First-principles data

According to SCAN+rVV10, trigonal Rh$_{2}$In$_{3}$ [P$\bar{3}$m1, #164] has an energy of formation of -0.43 eV/atom. According to vdW-DF2, tetragonal LaPt$_{3}$P [P4mm, #99] has an energy of formation of -0.97 eV/atom. At the r²SCAN level, trigonal Pt$_{3}$In$_{2}$Cu [P$\bar{3}$m1, #164] shows an energy of formation of -0.19 eV/atom. According to HSE06, rhombohedral thallium hexafluoroantimonate [R$\bar{3}$, #148] has an energy of formation of -2.37 eV/atom. According to r²SCAN, Au3Pd2In [P-6m2] has an energy of formation of -0.15 eV/atom. According to PBEsol, HfNbTa2C4 [P2/m] has an energy of formation of -0.77 eV/atom. According to HSE06, Cs2K2OAt2 [I4/mmm] has an energy of formation of -1.47 eV/atom. According to r²SCAN, cubic HfCo$_{3}$ [Pm$\bar{3}$m, #221] has an energy of formation of -0.11 eV/atom. According to HSE06, hexagonal HfNiP [P$\bar{6}$m2, #187] (remark: doubtful: it includes the strain energy of another functional's geometry) has an energy of formation of -1.21 eV/atom. At the HSE06 level, tetragonal Y$_{3}$HfZn$_{4}$ [P4/mmm, #123] shows an energy of formation of -0.32 eV/atom. According to MACE-MPA-0+D3(BJ) (machine-learned potential), tetragonal NaBa$_{2}$SbO [P4/mmm, #123] has an energy of formation of -1.59 eV/atom. According to PBEsol, monoclinic ordered Mg$_{0.25}$Zn$_{0.75}$Se$_{0.5}$Te$_{0.5}$ [Cm, #8] has an energy of formation of -0.64 eV/atom. According to AM05, trigonal Mg$_{2}$YAs$_{2}$ [P$\bar{3}$m1, #164] has an energy of formation of -0.84 eV/atom. At the SOGGA level, RbNaPtF6 [P312] shows an energy of formation of -2.09 eV/atom. According to PBEsol, rhombohedral Sc$_{3}$In$_{3}$ZrSe$_{8}$ [R$\bar{3}$m, #166] has an energy of formation of -1.22 eV/atom. At the MACE-MPA-0 (machine-learned potential) level, tetragonal ordered Mg$_{0.5}$Cd$_{0.5}$S [I4$_{1}$/amd, #141] shows an energy of formation of -0.95 eV/atom. According to HSE06, rhombohedral Mg$_{2}$Pb$_{3}$S$_{3}$Se$_{2}$ [R$\bar{3}$m, #166] has an energy of formation of -0.89 eV/atom. At the HSE06 level, Ba2HgAuAs2 [P-6m2] shows an energy of formation of -0.86 eV/atom. According to PBEsol, hexagonal Mg$_{5}$ZnO$_{6}$ [P$\bar{6}$m2, #187] has an energy of formation of -2.54 eV/atom. According to r²SCAN, H4PbNCl3 [R3] has an energy of formation of -0.89 eV/atom. At the rev-vdW-DF2 level, tetragonal FeRh$_{4}$Ge$_{3}$ [P4/mmm, #123] (remark: doubtful: it includes the strain energy of another functional's geometry) shows an energy of formation of -0.25 eV/atom. According to LAK, tetragonal NbCu$_{3}$ [I4/mmm, #139] (remark: doubtful: it includes the strain energy of another functional's geometry) has an energy of formation of 0.14 eV/atom. According to SCAN+rVV10, monoclinic Cu$_{2}$ZnIn$_{2}$Se$_{3}$S$_{2}$ [Cm, #8] (remark: doubtful: it includes the strain energy of another functional's geometry) has an energy of formation of -0.60 eV/atom. According to r²SCAN, hexagonal ordered AuIn$_{0.5}$Ga$_{0.5}$O$_{2}$ [P$\bar{6}$m2, #187] has an energy of formation of -1.20 eV/atom. According to PET-OMat-S (machine-learned potential), tetragonal TaNi$_{6}$Sn [P4/mmm, #123] has an energy of formation of -0.27 eV/atom. According to mBEEF, hexagonal ordered Ta$_{0.4}$Nb$_{0.6}$N [P$\bar{6}$m2, #187] has an energy of formation of -1.19 eV/atom. According to MACE-MPA-0 (machine-learned potential), inverse perovskite Ba$_{3}$PbO has an energy of formation of -1.40 eV/atom. According to optB88-vdW, trigonal HfPt$_{4}$Se$_{9}$Te [P3m1, #156] has an energy of formation of -0.52 eV/atom. According to PBEsol, monoclinic La$_{2}$HfZrO$_{7}$ [Cm, #8] has an energy of formation of -3.44 eV/atom. At the LDA level, rhombohedral LaPtNiSi [R3m, #160] shows an energy of formation of -0.86 eV/atom. According to WC, rhombohedral MgSnTe$_{2}$ [R$\bar{3}$m, #166] (remark: doubtful: it includes the strain energy of another functional's geometry) has an energy of formation of -0.54 eV/atom. At the LDA+SOC level, orthorhombic CSi$_{3}$ [Pmmn, #59] (remark: doubtful: it includes the strain energy of another functional's geometry) shows an energy of formation of 0.15 eV/atom.